DFT results

MgCu2B2 (space group I4/mmm) | HSE06 (remark: doubtful: it includes the strain energy of another functional's geometry) | enthalpy of formation 0.17 eV/atom
cubic Mg4TeSe3 (space group Pm-3m, No. 221) | SCAN (remark: doubtful: it includes the strain energy of another functional's geometry) | enthalpy of formation -1.26 eV/atom
trigonal Ta2Zr2CN (space group P3m1, No. 156) | PET-OMAD-S (machine-learned potential) | enthalpy of formation -0.92 eV/atom
tetragonal Y4InZn intermetallic (space group P4/mmm, No. 123) | LDA | enthalpy of formation -0.31 eV/atom
trigonal LiMgTeI (space group P3m1, No. 156) | r²SCAN | enthalpy of formation -1.23 eV/atom
rhombohedral B12SiC (space group R3m, No. 160) | PBEsol | enthalpy of formation 0.01 eV/atom
tetragonal CoIrPt8 intermetallic (space group P4/m, No. 83) | SevenNet-0 (machine-learned potential) | enthalpy of formation 0.02 eV/atom
rhombohedral SnB2TiSe6 (space group R-3, No. 148) | SOGGA | enthalpy of formation -0.29 eV/atom